Calculated properties

Mo2MnGa (Fm-3m) | DFT-PBEsol | net magnetic moment μ 0.00 Bohr magnetons per atom